Compound & Space group & System & Method & Remark & Result \\
\hline
Si-terminated bare CoSi2(111) surface (outermost trilayer Si-Co-Si) & - & B atom (bonded to 3 H, and to Si and Co of the surface) of intact adsorbed BH3, adsorbate coverage of 0.91 per nm² & r2SCAN ΔSCF on r2SCAN+rVV10 geometries & its lab check passed, but had no case like this & BE(B 1s) relative to the Fermi edge with single-line experimental calibration 187.16 eV \\
polar orthorhombic (Pca21) Hf0.5Zr0.5O2 with Ti on 12.5% of the cation sites & - & (001) film at +2% biaxial strain, one quasi-random Hf14Zr14Ti4O64 cell, lowest unconstrained path found for polarization reversal in 32 formula units & PBEsol & not checked against measurements; the path passes a structure below both polar states; its saddle is one of uniform reversal & energy barrier to polarisation reversal, ΔE_b 0.4 meV per formula unit \\
gaseous Cr(CO)4(NH3) & - & name: amminetetracarbonylchromium & binary-encounter-Bethe (BEB) theory on Hartree-Fock orbitals with an ωB97M-V threshold & not checked against measurements; its ionization threshold is unsure & total ionisation cross section σ_ion for 8 eV electrons 0.110 Å²; total ionisation cross section σ_ion for 10 eV electrons 0.627 Å²; total ionisation cross section σ_ion for 12 eV electrons 1.21 Å²; total ionisation cross section σ_ion for 15 eV electrons 1.97 Å²; total ionisation cross section σ_ion for 20 eV electrons 4.39 Å²; total ionisation cross section σ_ion for 30 eV electrons 9.67 Å² \\
wurtzite GaN & P63mc & Ca on Ga's site next to Fe on Ga's site, charge 0, spin 2, about Cs symmetry, nucleus: Ga with 4 N at 1.92 to 1.96 Å, 3.25 Å from the atom with the most spin, mean of 2 alike & PBEsol on HSE06 geometries & the sign means little, as η is near 1 & C_Q(⁶⁹Ga) 13.6 MHz \\
Si(100)-(2×1) surface made up of H–Si–Si–OH dimers with all OH groups on one side of the row & - & band of the symmetric Hf-O stretch of O bonded to Hf and Si (mixed with the Si-O stretch of O bonded to Hf and Si; one mode per cell) at the reacting site after the step O-H* + O-HfCl3* → (O)2HfCl2* + HCl (earlier: HfCl4 binds at O-H and loses Cl as HCl), cell area 1.2 nm² & r2SCAN+rVV10 & the product may have lower forms & harm. freq. 531 cm⁻¹; harmonic frequency of the deuterated isotopologue (D replacing H) 541 cm⁻¹ \\
monoclinic HfO2 & - & Ca(Hf)–Sn(Hf) complex, charge -1, spin 1/2, about C1 symmetry, nucleus: Hf with 7 O at 2.03 to 2.28 Å, 3.84 Å from the atom with the most spin & HSE06 & this charge is never the stable one; the isotropic part lacks core polarization & ¹⁷⁷Hf Fermi contact hyperfine interaction -3.16 MHz; ¹⁷⁷Hf anisotropic hyperfine parameter b (A∥ = a + 2b) 1.76 MHz \\
Si2N2O with an amorphous structure & - & reaction Si-N + CH3OH → Si-OCH3 + H-N of one molecule with one Si-N bond, at one 1.69 Å bond picked as typical, with the attacked Si bonded to 1 O and 3 N, and the leaving N to 3 Si at angles of 90° and 156° to the bond, before the molecule comes & r2SCAN+rVV10 & a learned potential made the glass & Bader charge on Si at the site of attack 3.15 e; partial charge (Bader) on the leaving N -2.32 e \\
Si3Ge (P-4m2) with a substitutional S concentration of 7.5×10²⁰/cm³ (6.25% of Ge lattice sites) & - & ordered alloy, neutral dopants in a periodic supercell, undoped r2SCAN lattice parameters, without SOC & r2SCAN & not checked against measurements; its carriers are neither clearly free nor bound & change in VBM energy due to doping, with the host atom cores as reference -0.108 eV; Bloch spectral weight of the VB edge 95 %; S character at the top of the valence band 1.8 % \\